| crystal | space group | system | method | remark | surface energy [J/m²] |
|---|---|---|---|---|---|
| CoCuAl$_{3}$ | R3m, rhombohedral | (11$\bar{2}$0) surface, slab thickness = 5.5 Å | DFT (PBEsol) | - | 1.36 |
| AgCuAl2Se4 | I-42m | (100) surface, 8.4 Å film | r2SCAN+D3(BJ) | doubtful: it includes the strain energy of another functional's geometry | 1.15 |
| YFeGe$_{2}$ | R$\bar{3}$m, rhombohedral | (11$\bar{2}$0) surface, slab thickness = 4.0 Å | MACE-MPA-0 (machine-learned potential) | not the ground state | 1.10 |
| Bi$_{5}$Se$_{8}$ | F$\bar{4}$3m, cubic | (001) surface, slab thickness = 17.9 Å | DFT (PBEsol) | - | 0.16 |
| Ti$_{3}$CN$_{2}$ | P4/nmm, tetragonal | (001) surface, slab thickness = 12.7 Å | DFT (PBEsol) | - | 1.90 |
| Ti2PtNiAl2 | P-6m2 | (11-20) surface, 6.5 Å film | HSE06 hybrid DFT | doubtful: it includes the strain energy of another functional's geometry | 2.11 |
| BaSrSi | Pnma, orthorhombic | (100) surface, slab thickness = 8.4 Å | DFT (PBEsol) | - | 0.56 |
| Ca$_{2}$Ir$_{2}$GaAl | C2/c, monoclinic | (001) surface, slab thickness = 4.2 Å | r2SCAN meta-GGA | - | 1.11 |